Computed values

When CaSrPo2 [R-3m, no. 166] is calculated with r²SCAN+rVV10, the shortest Ca–Po distance is 3.27 angstrom and the shortest Sr–Po distance is 3.39 angstrom.
When FeTi3B7 [Cmcm, no. 63] is calculated with r²SCAN, the closest B–B contact distance is 1.68 angstrom, the shortest Fe–B distance is 2.10 angstrom and the shortest Ti–B distance is 2.32 angstrom.
We ran r²SCAN on ZnCuP2O7 [P21/c, no. 14] and found that its shortest P–O distance is 1.50 angstrom, its shortest Cu–O distance is 1.92 angstrom and its shortest Zn–O distance is 2.01 angstrom.
When CdCu2Cs3Cl9 [P-3m1, no. 164] is calculated with r²SCAN+rVV10, the shortest Cu–Cl distance is 2.45 angstrom, the shortest Cd–Cl distance is 2.61 angstrom and the shortest Cs–Cl distance is 3.51 angstrom.
When AlCo3Mn2 [Cmmm, no. 65] is calculated with r²SCAN, the shortest Mn–Co distance is 2.44 angstrom and the shortest Co–Al distance is 2.45 angstrom.
We ran r²SCAN on In2Cu9Hf [R-3m, no. 166] and found that its closest Cu–Cu contact distance is 2.43 angstrom, its shortest Cu–In distance is 2.80 angstrom and its shortest Hf–Cu distance is 2.83 angstrom.
We ran r²SCAN on NbVCrFe [F-43m] and found that its shortest Nb–Cr distance is 2.62 angstrom, its shortest Nb–Fe distance is 2.62 angstrom and its shortest V–Cr distance is 2.62 angstrom.
We ran r²SCAN+rVV10 on Ge3S2Cl2 [C2/m] and found that its shortest Ge–S distance is 2.46 angstrom and its shortest Ge–Cl distance is 2.63 angstrom.
When CuAgSe2 [Immm, no. 71] is calculated with r²SCAN+rVV10, the shortest Cu–Se distance is 2.41 angstrom and the shortest Ag–Se distance is 2.68 angstrom.
We ran r²SCAN on GdYAg2Se4 [Cmm2] and found that its shortest Ag–Se distance is 2.72 angstrom, its shortest Y–Se distance is 2.86 angstrom and its shortest Gd–Se distance is 2.88 angstrom.
When SrPtF6 [R-3] is calculated with r²SCAN, the shortest Pt–F distance is 1.94 angstrom and the shortest Sr–F distance is 2.44 angstrom.
We ran r²SCAN on Mg5AgGa4 [P4/mmm] and found that its shortest Mg–Ag distance is 2.87 angstrom and its shortest Mg–Ga distance is 2.89 angstrom.
We ran r²SCAN on WTc2Se4 [P1] and found that its shortest Tc–Se distance is 2.48 angstrom and its shortest W–Se distance is 2.53 angstrom.
When V2Fe [P-3m1] is calculated with r²SCAN, the shortest V–Fe distance is 2.53 angstrom and the closest V–V contact distance is 2.54 angstrom.
When Mg2CaSbN [P4/mmm, no. 123] is calculated with r²SCAN, the shortest Mg–N distance is 2.20 angstrom, the shortest Ca–N distance is 2.41 angstrom and the shortest Ca–Sb distance is 3.10 angstrom.
We ran r²SCAN on W2UK2O10 [Pnma, no. 62] and found that its shortest W–O distance is 1.74 angstrom, its shortest U–O distance is 1.81 angstrom and its shortest K–O distance is 2.67 angstrom.
When Fe2Rb2Br7 [P1, no. 1] is calculated with r²SCAN+U+rVV10, the shortest Fe–Br distance is 2.34 angstrom and the shortest Rb–Br distance is 3.36 angstrom.
When Ba7H12Br2 [P-6, no. 174] is calculated with r²SCAN, the shortest Ba–H distance is 2.56 angstrom and the shortest Ba–Br distance is 3.40 angstrom.
We ran r²SCAN+U+rVV10 on Rb2CaMnI6 [R-3] and found that its shortest Mn–I distance is 2.91 angstrom, its shortest Ca–I distance is 3.09 angstrom and its shortest Rb–I distance is 3.62 angstrom.
When InAu2Ag3 [C2/c, no. 15] is calculated with r²SCAN, the closest Ag–Ag contact distance is 2.70 angstrom, the shortest Ag–In distance is 2.73 angstrom and the closest Au–Au contact distance is 2.83 angstrom.
When CrPt2Al4 [R-3m] is calculated with r²SCAN, the shortest Pt–Al distance is 2.52 angstrom and the shortest Cr–Al distance is 2.67 angstrom.
We ran r²SCAN on CoDyH6 [R-3m, no. 166] and found that its shortest Co–H distance is 1.50 angstrom and its shortest Dy–H distance is 2.36 angstrom.
We ran r²SCAN on In3CuPt12 [P4/mmm, no. 123] and found that its shortest Pt–Cu distance is 2.72 angstrom, its closest Pt–Pt contact distance is 2.72 angstrom and its shortest Pt–In distance is 2.82 angstrom.
When Ga2Ir5La2 [R-3m, no. 166] is calculated with r²SCAN, the shortest Ir–Ga distance is 2.52 angstrom, the closest Ir–Ir contact distance is 2.66 angstrom, the shortest La–Ir distance is 3.12 angstrom and the shortest La–Ga distance is 3.22 angstrom.
When PdSe2Br2 [C2/m] is calculated with r²SCAN+rVV10, the closest Se–Se contact distance is 2.36 angstrom and the shortest Pd–Br distance is 2.47 angstrom.
When UPaNa2Se4 [P2/m, no. 10] is calculated with r²SCAN+rVV10, the shortest Pa–Se distance is 2.90 angstrom, the shortest U–Se distance is 2.93 angstrom and the shortest Na–Se distance is 2.97 angstrom.
When Rh3MgB [P63/mmc, no. 194] is calculated with r²SCAN, the shortest Rh–B distance is 2.07 angstrom and the shortest Mg–Rh distance is 2.81 angstrom.
When Fe2O4B [Pc, no. 7] is calculated with r²SCAN+U, the shortest B–O distance is 1.36 angstrom and the shortest Fe–O distance is 1.90 angstrom.
When Ca4BaSi3 [P4/mmm, no. 123] is calculated with r²SCAN, the closest Si–Si contact distance is 2.43 angstrom, the shortest Ca–Si distance is 3.08 angstrom and the shortest Ba–Si distance is 3.75 angstrom.
We ran r²SCAN on InPt5Mg4 [P4/mmm, no. 123] and found that its shortest Mg–Pt distance is 2.73 angstrom and its shortest Pt–In distance is 2.84 angstrom.
When MgIr2Ga [P4/mmm] is calculated with r²SCAN, the shortest Ir–Ga distance is 2.59 angstrom and the shortest Mg–Ir distance is 2.69 angstrom.
When HgRu2Y3 [P4/mmm, no. 123] is calculated with r²SCAN, the shortest Y–Ru distance is 2.91 angstrom and the shortest Y–Hg distance is 3.23 angstrom.